Relaxed structures from a DFT study of the reaction O-Si(NCO)3* + H2O → O-Si(NCO)2(OH)* + HNCO (co-reactant's ligand exchange; following O-H* + Si(NCO)4 → O-Si(NCO)3* + HNCO; the grafted Si is bonded to one O of the surface) on amorphous SiO2 with 4.1 OH per nm²

They can include metastable forms, forms that only their symmetry keeps from distorting, and reference structures, such as a clean host or a free molecule. Many lattices were held, and may come from another functional. Learned potentials proposed many of the starting structures, and made any amorphous part.

A slab (3 C, 11 H, 3 N, 63 O and 30 Si atoms), relaxed in r2SCAN+rVV10 with the first 34 atoms held:
110
Lattice="12.0481 0 0 -0.1842 12.0409 0 0 0 27.5" pbc="T T F"
H 6.495 8.504 6
H 1.397 2.37 6.221
H 5.891 4.253 6.189
H 11.44 11.547 6.235
O 0.269 11.591 6.618
O 0.771 2.226 6.933
O 8.161 3.645 7.092
H 10.633 4.226 7.212
Si 6.606 3.958 7.436
Si 6.571 8.685 7.449
Si 0.771 0.764 7.654
O 7.192 10.182 7.743
H 2.94 4.14 7.884
Si 9.444 3.98 8.027
O 5.941 2.668 8.148
O 7.549 7.546 8.092
O 5.076 8.57 8.086
O 2.237 0.405 8.21
O 6.488 5.182 8.481
O 9.145 0.083 8.704
O 11.695 0.874 8.784
O 9.067 5.368 8.81
O 3.884 10.753 8.875
O 9.703 2.679 8.951
Si 7.654 6.183 8.968
Si 7.948 10.878 9
Si 3.326 0.06 9.347
Si 10.2 1.178 9.301
Si 4.285 9.267 9.312
O 8.806 9.659 9.647
O 2.968 8.441 9.835
O 6.863 11.426 10.101
O 5.329 9.28 10.562
O 2.308 11.819 10.685
Si 3.021 4.297 9.329
O 3.021 5.894 9.451
O 4.47 1.165 9.661
Si 5.367 2.515 9.671
O 4.388 3.75 9.99
O 1.813 3.598 10.16
O 7.334 6.412 10.543
Si 2.857 7.018 10.568
O 6.527 2.62 10.815
O 10.352 1.092 10.901
Si 9.199 9.471 11.214
O 1.411 6.777 11.268
O 11.728 3.281 11.544
O 10.69 9.991 11.482
O 4.137 7.026 11.576
Si 1.297 3.315 11.67
O 9.007 7.96 11.721
Si 7.111 11.491 11.704
O 9.042 3.186 11.758
Si 10.449 2.369 11.902
Si 4.963 8.4 11.91
O 7.972 0.862 12.04
Si 7.614 2.435 12.01
Si 7.661 7.08 11.975
Si 2.012 0.283 12.141
O 8.185 10.364 12.103
O 1.942 1.918 12.227
O 0.333 11.789 12.374
O 6.41 7.999 12.484
O 1.681 4.571 12.659
Si 1.172 6.127 12.739
O 5.863 11.327 12.72
O 3.966 9.26 12.843
Si 11.438 10.561 12.793
O 7.947 6.067 13.199
O 11.705 6.164 13.326
O 0.252 9.311 13.338
O 2.763 11.629 13.275
O 10.715 1.828 13.395
O 7.164 2.765 13.529
O 1.971 7.168 13.711
O 10.367 11.203 13.859
Si 3.373 10.276 13.955
Si 10.307 0.672 14.44
Si 1.176 8.45 14.364
Si 5.954 11.292 14.373
H 8.043 10.495 14.539
O 8.768 0.917 14.828
Si 8.219 6.516 14.754
O 9.723 7.147 14.826
O 6.236 0.743 14.941
Si 7.409 1.849 14.876
Si 11.22 6.572 14.851
O 2.285 9.5 14.881
O 7.152 10.298 14.856
O 4.579 10.681 14.933
O 3.24 2.996 14.982
H 7.115 8.491 15.11
O 7.141 7.545 15.334
C 2.152 2.903 15.368
O 0.15 7.766 15.414
O 11.266 0.813 15.734
N 0.996 2.869 15.747
H 11.969 4.614 15.695
O 8.186 5.171 15.667
O 11.266 5.271 15.812
H 7.496 3.712 16.02
O 7.382 2.752 16.187
H 8.713 5.202 16.48
Si 0.06 1.783 16.692
N 1.086 0.852 17.636
N 11.075 2.698 17.66
C 10.248 3.542 17.857
O 9.449 4.352 18.116
C 1.513 0.416 18.673
O 1.779 12.008 19.645

A slab (3 C, 11 H, 3 N, 63 O and 30 Si atoms), relaxed in r2SCAN+rVV10 with the first 34 atoms held:
110
Lattice="12.0481 0 0 -0.1842 12.0409 0 0 0 27.5" pbc="T T F"
H 6.495 8.504 6
H 1.397 2.37 6.221
H 5.891 4.253 6.189
H 11.44 11.547 6.235
O 0.269 11.591 6.618
O 0.771 2.226 6.933
O 8.161 3.645 7.092
H 10.633 4.226 7.212
Si 6.606 3.958 7.436
Si 6.571 8.685 7.449
Si 0.771 0.764 7.654
O 7.192 10.182 7.743
H 2.94 4.14 7.884
Si 9.444 3.98 8.027
O 5.941 2.668 8.148
O 7.549 7.546 8.092
O 5.076 8.57 8.086
O 2.237 0.405 8.21
O 6.488 5.182 8.481
O 9.145 0.083 8.704
O 11.695 0.874 8.784
O 9.067 5.368 8.81
O 3.884 10.753 8.875
O 9.703 2.679 8.951
Si 7.654 6.183 8.968
Si 7.948 10.878 9
Si 3.326 0.06 9.347
Si 10.2 1.178 9.301
Si 4.285 9.267 9.312
O 8.806 9.659 9.647
O 2.968 8.441 9.835
O 6.863 11.426 10.101
O 5.329 9.28 10.562
O 2.308 11.819 10.685
Si 3.02 4.297 9.328
O 3.021 5.894 9.45
O 4.471 1.165 9.661
Si 5.367 2.515 9.671
O 4.387 3.749 9.99
O 1.811 3.599 10.159
O 7.333 6.412 10.543
Si 2.857 7.018 10.567
O 6.526 2.62 10.814
O 10.351 1.092 10.902
Si 9.197 9.471 11.214
O 1.41 6.778 11.265
O 11.727 3.28 11.544
O 10.688 9.993 11.482
O 4.137 7.026 11.576
Si 1.295 3.315 11.669
O 9.005 7.96 11.722
Si 7.109 11.491 11.704
O 9.041 3.186 11.757
Si 10.447 2.369 11.902
Si 4.961 8.401 11.911
O 7.969 0.862 12.04
Si 7.612 2.436 12.01
Si 7.66 7.08 11.976
Si 2.011 0.284 12.14
O 8.184 10.364 12.103
O 1.943 1.919 12.226
O 0.331 11.793 12.371
O 6.409 7.999 12.485
O 1.678 4.572 12.657
Si 1.17 6.128 12.736
O 5.86 11.325 12.719
O 3.964 9.26 12.843
Si 11.438 10.564 12.792
O 7.944 6.066 13.199
O 11.701 6.167 13.319
O 0.252 9.314 13.334
O 2.76 11.629 13.274
O 10.711 1.829 13.396
O 7.16 2.766 13.528
O 1.968 7.168 13.71
O 10.368 11.204 13.86
Si 3.37 10.276 13.956
Si 10.301 0.673 14.44
Si 1.174 8.451 14.362
Si 5.949 11.291 14.372
H 8.034 10.48 14.521
O 8.761 0.915 14.822
Si 8.217 6.512 14.755
Si 11.219 6.571 14.846
O 9.72 7.141 14.826
O 6.23 0.743 14.938
Si 7.404 1.848 14.874
O 2.282 9.499 14.881
O 7.147 10.295 14.854
O 4.575 10.682 14.934
O 3.252 2.99 14.973
H 7.108 8.486 15.114
O 7.141 7.541 15.34
C 2.161 2.895 15.352
O 0.145 7.768 15.409
O 11.252 0.82 15.738
N 1.004 2.86 15.723
H -0.068 4.614 15.677
O 8.183 5.167 15.668
O 11.276 5.268 15.803
H 7.496 3.708 16.02
O 7.376 2.749 16.187
H 8.693 5.21 16.492
Si 0.059 1.794 16.681
N 1.081 0.862 17.629
N 11.088 2.731 17.643
C 10.26 3.572 17.848
O 9.459 4.379 18.114
C 1.509 0.39 18.648
O 1.776 11.95 19.605

A slab (3 C, 11 H, 3 N, 63 O and 30 Si atoms), relaxed in r2SCAN+rVV10 with the first 34 atoms held:
110
Lattice="12.0481 0 0 -0.1842 12.0409 0 0 0 27.5" pbc="T T F"
H 6.495 8.504 6
H 1.397 2.37 6.221
H 5.891 4.253 6.189
H 11.44 11.547 6.236
O 0.269 11.59 6.618
O 0.771 2.226 6.933
O 8.161 3.645 7.092
H 10.634 4.226 7.212
Si 6.606 3.958 7.436
Si 6.571 8.685 7.449
Si 0.771 0.764 7.654
O 7.192 10.182 7.744
H 2.94 4.14 7.884
Si 9.444 3.98 8.027
O 5.941 2.668 8.148
O 7.549 7.546 8.092
O 5.076 8.57 8.086
O 2.237 0.405 8.21
O 6.488 5.182 8.481
O 9.145 0.083 8.704
O 11.695 0.874 8.784
O 9.067 5.368 8.81
O 3.884 10.753 8.875
O 9.703 2.679 8.951
Si 7.654 6.183 8.968
Si 7.948 10.878 9
Si 3.326 0.06 9.346
Si 10.2 1.178 9.301
Si 4.285 9.267 9.312
O 8.806 9.659 9.647
O 2.968 8.441 9.835
O 6.863 11.426 10.101
O 5.329 9.28 10.562
O 2.308 11.819 10.685
Si 3.02 4.298 9.328
O 3.024 5.895 9.449
O 4.471 1.164 9.661
Si 5.366 2.515 9.671
O 4.386 3.748 9.99
O 1.811 3.602 10.159
O 7.335 6.412 10.544
Si 2.858 7.017 10.567
O 6.527 2.621 10.813
O 10.352 1.094 10.902
Si 9.197 9.472 11.214
O 1.411 6.777 11.264
O 11.727 3.283 11.544
O 10.688 9.994 11.482
O 4.137 7.026 11.577
Si 1.295 3.318 11.67
O 9.005 7.961 11.723
Si 7.11 11.492 11.704
O 9.041 3.188 11.756
Si 10.448 2.371 11.901
Si 4.962 8.4 11.911
O 7.97 0.864 12.038
Si 7.612 2.438 12.008
Si 7.66 7.08 11.977
Si 2.011 0.284 12.14
O 8.184 10.365 12.103
O 1.942 1.92 12.226
O 0.332 11.791 12.373
O 6.409 7.999 12.485
O 1.679 4.573 12.659
Si 1.17 6.13 12.736
O 5.862 11.328 12.719
O 3.963 9.261 12.841
Si 11.436 10.564 12.793
O 7.944 6.067 13.201
O 11.702 6.169 13.319
O 0.246 9.313 13.341
O 2.761 11.632 13.276
O 10.712 1.832 13.396
O 7.159 2.768 13.526
O 1.968 7.172 13.708
O 10.367 11.208 13.86
Si 3.371 10.277 13.954
Si 10.299 0.677 14.439
Si 1.173 8.451 14.365
Si 5.95 11.294 14.372
H 8.037 10.492 14.531
O 8.758 0.917 14.82
Si 8.217 6.516 14.756
Si 11.218 6.571 14.846
O 9.721 7.146 14.826
O 6.227 0.747 14.938
Si 7.402 1.852 14.873
O 2.279 9.505 14.879
O 7.148 10.301 14.856
O 4.575 10.684 14.932
O 3.262 3.006 14.99
H 7.11 8.492 15.112
O 7.14 7.546 15.337
C 2.172 2.902 15.371
O 0.149 7.764 15.413
O 11.249 0.823 15.739
N 1.015 2.855 15.74
H -0.07 4.619 15.691
O 8.184 5.173 15.672
O 11.265 5.265 15.8
H 7.497 3.713 16.019
O 7.376 2.753 16.184
H 8.705 5.21 16.489
Si 0.068 1.782 16.69
N 1.07 0.858 17.674
N 11.112 2.719 17.665
C 1.468 11.858 17.847
C 10.277 3.554 17.861
O 9.471 4.36 18.12
O 2.052 10.879 18.073

A slab (3 C, 11 H, 3 N, 63 O and 30 Si atoms), relaxed in r2SCAN+rVV10 with the first 34 atoms held:
110
Lattice="12.0481 0 0 -0.1842 12.0409 0 0 0 27.5" pbc="T T F"
H 6.495 8.504 6
H 1.397 2.37 6.221
H 5.891 4.253 6.189
H 11.44 11.547 6.235
O 0.269 11.591 6.618
O 0.771 2.226 6.933
O 8.161 3.645 7.092
H 10.633 4.226 7.212
Si 6.606 3.958 7.436
Si 6.571 8.685 7.449
Si 0.771 0.764 7.654
O 7.192 10.182 7.743
H 2.94 4.14 7.884
Si 9.444 3.98 8.027
O 5.941 2.668 8.148
O 7.549 7.546 8.092
O 5.076 8.57 8.086
O 2.237 0.405 8.21
O 6.488 5.182 8.481
O 9.145 0.083 8.704
O 11.695 0.874 8.784
O 9.067 5.368 8.81
O 3.884 10.753 8.875
O 9.703 2.679 8.951
Si 7.654 6.183 8.968
Si 7.948 10.878 9
Si 3.326 0.06 9.347
Si 10.2 1.178 9.301
Si 4.285 9.267 9.312
O 8.806 9.659 9.647
O 2.968 8.441 9.835
O 6.863 11.426 10.101
O 5.329 9.28 10.562
O 2.308 11.819 10.685
Si 3.016 4.301 9.329
O 3.01 5.897 9.463
O 4.471 1.165 9.661
Si 5.366 2.517 9.672
O 4.384 3.75 9.989
O 1.803 3.607 10.153
O 7.319 6.422 10.534
Si 2.852 7.022 10.579
O 6.525 2.622 10.818
O 10.354 1.094 10.902
Si 9.2 9.474 11.213
O 1.413 6.789 11.298
O 11.725 3.286 11.546
O 10.688 9.999 11.49
O 4.136 7.032 11.583
Si 1.293 3.321 11.666
O 9.008 7.96 11.709
Si 7.112 11.492 11.706
O 9.041 3.184 11.771
Si 10.451 2.368 11.908
Si 4.966 8.403 11.913
O 7.974 0.862 12.036
Si 7.61 2.434 12.016
Si 7.66 7.085 11.962
Si 2.014 0.29 12.137
O 8.185 10.362 12.105
O 1.95 1.922 12.201
O 0.34 11.79 12.382
O 6.414 8.002 12.492
O 1.685 4.57 12.659
O 5.872 11.328 12.734
Si 1.181 6.122 12.766
O 3.974 9.264 12.85
Si 11.435 10.571 12.801
O 7.949 6.047 13.159
O 0.246 9.312 13.342
O 2.778 11.643 13.264
O 10.729 1.826 13.397
O 11.714 6.154 13.368
O 7.15 2.756 13.533
O 1.969 7.175 13.738
Si 3.383 10.292 13.95
O 10.377 11.214 13.876
Si 1.184 8.469 14.368
Si 5.966 11.28 14.388
Si 10.311 0.688 14.459
H 8.019 10.389 14.515
O 3.716 2.779 14.673
Si 8.259 6.455 14.715
O 9.711 7.212 14.725
O 8.774 0.945 14.835
Si 7.403 1.858 14.891
Si 11.208 6.643 14.852
O 2.287 9.524 14.877
O 7.13 10.242 14.863
O 4.574 10.698 14.942
O 6.258 0.724 14.971
C 2.717 2.306 15.038
H 7.025 8.306 15.156
N 1.659 1.826 15.354
O 7.12 7.365 15.375
O 0.151 7.807 15.437
O 8.419 5.094 15.596
O 11.232 0.859 15.774
O 11.209 5.344 15.842
H 9.338 4.931 15.874
H 7.578 3.707 16.075
O 7.336 2.767 16.197
Si 0.602 1.125 16.467
H 11.555 5.425 16.742
N 1.022 11.715 17.046
C 1.769 10.921 17.549
N 0.376 2.189 17.777
O 2.457 10.118 18.034
C 0.167 3.328 18.078
O -0.033 4.431 18.422

A slab (3 C, 13 H, 3 N, 64 O and 30 Si atoms), relaxed in r2SCAN+rVV10 with the first 34 atoms held:
113
Lattice="12.0481 0 0 -0.1842 12.0409 0 0 0 27.5" pbc="T T F"
H 6.495 8.504 6
H 1.397 2.37 6.221
H 5.891 4.253 6.189
H 11.44 11.547 6.236
O 0.269 11.59 6.618
O 0.771 2.226 6.933
O 8.161 3.645 7.092
H 10.634 4.226 7.212
Si 6.606 3.958 7.436
Si 6.571 8.685 7.449
Si 0.771 0.764 7.654
O 7.192 10.182 7.744
H 2.94 4.14 7.884
Si 9.444 3.98 8.027
O 5.941 2.668 8.148
O 7.549 7.546 8.092
O 5.076 8.57 8.086
O 2.237 0.405 8.21
O 6.488 5.182 8.481
O 9.145 0.083 8.704
O 11.695 0.874 8.784
O 9.067 5.368 8.81
O 3.884 10.753 8.875
O 9.703 2.679 8.951
Si 7.654 6.183 8.968
Si 7.948 10.878 9
Si 3.326 0.06 9.346
Si 10.2 1.178 9.301
Si 4.285 9.267 9.312
O 8.806 9.659 9.647
O 2.968 8.441 9.835
O 6.863 11.426 10.101
O 5.329 9.28 10.562
O 2.308 11.819 10.685
Si 3.015 4.299 9.33
O 3.012 5.895 9.472
O 4.473 1.165 9.662
Si 5.363 2.519 9.667
O 4.384 3.752 9.989
O 1.808 3.593 10.152
O 7.329 6.401 10.545
Si 2.847 7.025 10.583
O 6.535 2.643 10.798
O 10.352 1.087 10.899
Si 9.207 9.465 11.209
O 1.405 6.789 11.293
O 11.733 3.281 11.543
O 10.713 9.946 11.461
O 4.123 7.045 11.598
Si 1.302 3.309 11.668
O 9.007 7.951 11.716
Si 7.126 11.486 11.716
O 9.063 3.188 11.757
Si 10.467 2.356 11.905
Si 4.957 8.417 11.92
O 7.965 0.875 12.023
Si 7.627 2.447 11.978
Si 7.654 7.089 11.965
Si 2.001 0.283 12.135
O 8.204 10.365 12.092
O 1.943 1.913 12.214
O 0.326 11.774 12.323
O 6.41 8.011 12.474
O 1.696 4.564 12.651
Si 1.178 6.111 12.755
Si 11.461 10.533 12.765
O 5.907 11.332 12.779
O 3.996 9.281 12.883
O 7.919 6.092 13.216
O 0.285 9.291 13.32
O 2.734 11.619 13.266
O 10.738 1.803 13.389
O 11.71 6.119 13.358
O 7.173 2.795 13.5
O 1.972 7.143 13.74
O 10.409 11.167 13.834
Si 3.363 10.3 13.975
Si 10.346 0.62 14.423
Si 1.183 8.439 14.372
Si 5.941 11.368 14.43
Si 8.14 6.627 14.745
O 8.79 0.904 14.769
Si 7.482 1.865 14.813
Si 11.223 6.538 14.873
O 9.702 7.029 14.873
O 2.293 9.484 14.895
O 6.252 0.838 14.991
H 7.212 8.742 15.009
O 7.16 10.43 14.951
O 4.535 10.792 14.953
O 7.179 7.792 15.252
O 0.132 7.754 15.41
O 2.634 2.371 15.519
O 11.247 0.766 15.744
O 7.782 5.4 15.79
H 7.544 10.683 15.817
C 1.562 2.606 15.924
H 7.569 3.822 15.884
H -0.004 4.613 15.885
O 11.286 5.246 15.863
O 7.686 2.856 16.085
N 0.458 2.905 16.32
H 10.437 4.028 16.491
H 7.303 5.753 16.55
H 9.157 2.983 16.754
O 10.136 3.174 16.925
Si 11.226 1.776 17.045
O 8.081 11.191 17.446
C 9.026 0.047 17.608
N 9.763 0.961 17.799
N 0.186 1.425 18.385
C 0.193 0.906 19.472
O 0.286 0.428 20.531

A slab (3 C, 13 H, 3 N, 64 O and 30 Si atoms), relaxed in r2SCAN+rVV10 with the first 34 atoms held:
113
Lattice="12.0481 0 0 -0.1842 12.0409 0 0 0 27.5" pbc="T T F"
H 6.495 8.504 6
H 1.397 2.37 6.221
H 5.891 4.253 6.189
H 11.44 11.547 6.236
O 0.269 11.59 6.618
O 0.771 2.226 6.933
O 8.161 3.645 7.092
H 10.634 4.226 7.212
Si 6.606 3.958 7.436
Si 6.571 8.685 7.449
Si 0.771 0.764 7.654
O 7.192 10.182 7.744
H 2.94 4.14 7.884
Si 9.444 3.98 8.027
O 5.941 2.668 8.148
O 7.549 7.546 8.092
O 5.076 8.57 8.086
O 2.237 0.405 8.21
O 6.488 5.182 8.481
O 9.145 0.083 8.704
O 11.695 0.874 8.784
O 9.067 5.368 8.81
O 3.884 10.753 8.875
O 9.703 2.679 8.951
Si 7.654 6.183 8.968
Si 7.948 10.878 9
Si 3.326 0.06 9.346
Si 10.2 1.178 9.301
Si 4.285 9.267 9.312
O 8.806 9.659 9.647
O 2.968 8.441 9.835
O 6.863 11.426 10.101
O 5.329 9.28 10.562
O 2.308 11.819 10.685
Si 3.023 4.288 9.327
O 3.015 5.883 9.472
O 4.473 1.163 9.662
Si 5.366 2.514 9.664
O 4.392 3.749 9.992
O 1.818 3.551 10.126
O 7.323 6.416 10.536
Si 2.852 7.022 10.575
O 6.545 2.624 10.785
O 10.361 1.096 10.899
Si 9.186 9.478 11.214
O 1.4 6.789 11.268
O 11.756 3.28 11.547
O 10.674 10 11.481
O 4.123 7.045 11.595
O 9.067 3.197 11.734
Si 1.327 3.291 11.651
O 9.023 7.957 11.689
Si 7.108 11.5 11.72
Si 10.471 2.374 11.895
Si 4.975 8.403 11.926
O 7.986 0.874 12.03
Si 7.638 2.448 11.966
Si 7.687 7.079 11.96
Si 1.984 0.267 12.13
O 8.152 10.345 12.1
O 1.958 1.9 12.222
O 0.297 11.794 12.325
O 6.419 7.966 12.502
O 1.769 4.555 12.597
Si 1.186 6.078 12.714
Si 11.424 10.567 12.788
O 5.873 11.397 12.775
O 4.035 9.262 12.919
O 8.032 6.044 13.145
O 11.725 6.01 13.316
O 0.23 9.313 13.343
O 2.688 11.568 13.259
O 10.712 1.839 13.392
O 7.164 2.814 13.473
O 1.933 7.129 13.72
O 10.384 11.22 13.863
Si 3.332 10.266 13.985
Si 10.308 0.677 14.431
Si 1.108 8.403 14.361
Si 5.882 11.435 14.427
Si 8.333 6.487 14.696
H 7.644 8.748 14.691
O 8.768 0.969 14.837
Si 7.457 1.947 14.829
O 4.69 5.368 14.88
Si 11.402 6.224 14.92
O 8.312 8.075 14.899
O 2.257 9.427 14.885
O 7.08 10.461 14.93
O 6.229 0.901 15
O 4.473 10.854 14.954
O 9.826 6.055 15.142
O 0.03 7.668 15.345
C 3.691 4.975 15.373
H 6.384 5.658 15.43
O 7.333 5.612 15.651
O 11.225 0.845 15.758
O 0.06 5.065 15.819
H 7.428 10.627 15.818
H 7.47 3.938 15.917
N 2.76 4.476 15.93
H 1.755 4.704 15.926
O 7.676 2.979 16.056
H 11.492 4.401 16.199
H 9.412 3.204 16.608
O 10.369 3.161 16.825
Si 10.965 1.679 17.125
O 7.917 11.28 17.641
C 8.968 0.006 17.825
C 1.541 1.673 18.047
N 0.361 1.892 17.951
N 9.848 0.787 18.069
O 2.679 1.495 18.199

A slab (3 C, 13 H, 3 N, 64 O and 30 Si atoms), relaxed in r2SCAN+rVV10 with the first 34 atoms held:
113
Lattice="12.0481 0 0 -0.1842 12.0409 0 0 0 27.5" pbc="T T F"
H 6.495 8.504 6
H 1.397 2.37 6.221
H 5.891 4.253 6.189
H 11.44 11.547 6.235
O 0.269 11.591 6.618
O 0.771 2.226 6.933
O 8.161 3.645 7.092
H 10.633 4.226 7.212
Si 6.606 3.958 7.436
Si 6.571 8.685 7.449
Si 0.771 0.764 7.654
O 7.192 10.182 7.743
H 2.94 4.14 7.884
Si 9.444 3.98 8.027
O 5.941 2.668 8.148
O 7.549 7.546 8.092
O 5.076 8.57 8.086
O 2.237 0.405 8.21
O 6.488 5.182 8.481
O 9.145 0.083 8.704
O 11.695 0.874 8.784
O 9.067 5.368 8.81
O 3.884 10.753 8.875
O 9.703 2.679 8.951
Si 7.654 6.183 8.968
Si 7.948 10.878 9
Si 3.326 0.06 9.347
Si 10.2 1.178 9.301
Si 4.285 9.267 9.312
O 8.806 9.659 9.647
O 2.968 8.441 9.835
O 6.863 11.426 10.101
O 5.329 9.28 10.562
O 2.308 11.819 10.685
Si 3.027 4.3 9.327
O 3.024 5.895 9.458
O 4.472 1.164 9.662
Si 5.373 2.513 9.673
O 4.389 3.745 9.993
O 1.811 3.601 10.152
O 7.321 6.417 10.535
Si 2.858 7.02 10.575
O 6.54 2.62 10.809
O 10.366 1.096 10.904
Si 9.201 9.467 11.212
O 1.413 6.773 11.278
O 10.692 9.992 11.472
O 11.736 3.283 11.57
O 4.138 7.032 11.583
Si 1.307 3.315 11.661
O 9.01 7.953 11.705
Si 7.114 11.489 11.707
O 9.054 3.174 11.797
Si 10.461 2.358 11.921
Si 4.968 8.404 11.916
O 7.987 0.857 12.022
Si 7.614 2.427 12.017
Si 7.662 7.078 11.966
Si 2.017 0.281 12.14
O 8.186 10.357 12.104
O 1.948 1.92 12.228
O 0.335 11.796 12.372
O 6.418 8.003 12.484
O 1.698 4.569 12.661
O 5.875 11.338 12.735
Si 1.173 6.13 12.752
Si 11.444 10.56 12.782
O 3.979 9.26 12.858
O 7.941 6.043 13.165
O 0.272 9.313 13.31
O 2.777 11.622 13.255
O 10.767 1.818 13.42
O 11.711 6.146 13.351
O 7.131 2.744 13.524
O 1.971 7.17 13.722
O 10.372 11.194 13.849
Si 3.377 10.28 13.964
Si 1.177 8.459 14.361
Si 5.962 11.281 14.391
Si 10.305 0.651 14.462
H 8.006 10.36 14.469
H 0.047 2.857 14.553
H 1.36 3.663 14.611
Si 8.238 6.47 14.726
O 9.686 7.239 14.72
O 8.768 0.94 14.793
Si 11.171 6.63 14.842
Si 7.401 1.857 14.888
O 2.285 9.503 14.884
O 7.129 10.241 14.854
O 4.571 10.699 14.946
O 6.258 0.722 14.98
O 3.428 2.213 15.175
O 0.617 3.364 15.154
H 7.019 8.337 15.156
O 7.087 7.388 15.352
O 0.126 7.8 15.4
C 2.649 1.462 15.609
O 8.392 5.122 15.622
H 11.726 4.614 15.69
O 11.223 0.829 15.767
O 11.095 5.364 15.844
H 9.313 4.996 15.93
N 1.883 0.629 16.022
H 7.605 3.714 16.07
O 7.362 2.771 16.187
Si 0.37 0.398 16.758
N 0.027 10.787 17.082
C 0.551 9.869 17.665
N 0.219 1.321 18.15
O 1.008 8.946 18.203
C 0.552 1.896 19.149
O 0.827 2.467 20.125

A slab (3 C, 13 H, 3 N, 64 O and 30 Si atoms), relaxed in r2SCAN+rVV10 with the first 34 atoms held:
113
Lattice="12.0481 0 0 -0.1842 12.0409 0 0 0 27.5" pbc="T T F"
H 6.495 8.504 6
H 1.397 2.37 6.221
H 5.891 4.253 6.189
H 11.44 11.547 6.235
O 0.269 11.591 6.618
O 0.771 2.226 6.933
O 8.161 3.645 7.092
H 10.633 4.226 7.212
Si 6.606 3.958 7.436
Si 6.571 8.685 7.449
Si 0.771 0.764 7.654
O 7.192 10.182 7.743
H 2.94 4.14 7.884
Si 9.444 3.98 8.027
O 5.941 2.668 8.148
O 7.549 7.546 8.092
O 5.076 8.57 8.086
O 2.237 0.405 8.21
O 6.488 5.182 8.481
O 9.145 0.083 8.704
O 11.695 0.874 8.784
O 9.067 5.368 8.81
O 3.884 10.753 8.875
O 9.703 2.679 8.951
Si 7.654 6.183 8.968
Si 7.948 10.878 9
Si 3.326 0.06 9.347
Si 10.2 1.178 9.301
Si 4.285 9.267 9.312
O 8.806 9.659 9.647
O 2.968 8.441 9.835
O 6.863 11.426 10.101
O 5.329 9.28 10.562
O 2.308 11.819 10.685
Si 3.031 4.301 9.327
O 3.043 5.898 9.443
O 4.471 1.164 9.661
Si 5.372 2.511 9.671
O 4.393 3.746 9.993
O 1.82 3.611 10.162
O 7.32 6.418 10.536
Si 2.866 7.015 10.567
O 6.534 2.612 10.812
O 10.358 1.097 10.902
Si 9.198 9.466 11.213
O 1.424 6.747 11.264
O 11.733 3.286 11.54
O 10.689 9.988 11.482
O 4.143 7.028 11.578
Si 1.3 3.314 11.665
O 9.006 7.953 11.708
Si 7.112 11.491 11.706
O 9.045 3.185 11.769
Si 10.454 2.373 11.904
Si 4.968 8.402 11.914
O 7.983 0.858 12.038
Si 7.615 2.431 12.013
Si 7.659 7.077 11.968
Si 2.011 0.278 12.143
O 8.183 10.357 12.104
O 1.943 1.918 12.23
O 0.331 11.788 12.373
O 6.416 8.003 12.489
O 1.692 4.555 12.679
Si 1.179 6.121 12.745
O 5.869 11.332 12.727
O 3.972 9.261 12.848
Si 11.43 10.565 12.794
O 7.94 6.041 13.167
O 11.714 6.147 13.328
O 2.763 11.624 13.271
O 10.736 1.837 13.397
O 0.238 9.317 13.354
O 7.143 2.759 13.523
O 1.972 7.177 13.703
O 10.349 11.219 13.843
Si 3.373 10.275 13.959
Si 10.297 0.686 14.438
Si 1.172 8.45 14.368
H 8.001 10.369 14.423
Si 5.959 11.286 14.384
H 1.417 3.495 14.692
Si 8.251 6.458 14.729
O 9.706 7.208 14.72
O 8.771 0.962 14.833
Si 11.186 6.588 14.834
Si 7.394 1.868 14.889
O 2.285 9.495 14.883
O 7.142 10.267 14.852
O 4.573 10.691 14.938
O 6.245 0.736 14.955
H 7.037 8.328 15.163
H 0.419 2.514 15.35
O 7.107 7.382 15.361
O 0.148 7.748 15.41
O 0.85 3.374 15.464
O 8.395 5.105 15.618
O 11.284 0.875 15.716
H 11.795 4.579 15.709
O 11.112 5.296 15.799
H 9.319 4.958 15.909
H 7.584 3.719 16.079
O 7.321 2.78 16.189
N 1.526 0.106 16.789
N 11.205 10.46 16.807
Si 11.899 0.018 16.953
C 10.643 9.483 17.23
C 2.607 0.023 17.318
O 10.11 8.514 17.587
O 3.49 12 17.771
N 11.383 0.662 18.411
C 11.065 1.464 19.247
O 10.752 2.203 20.088
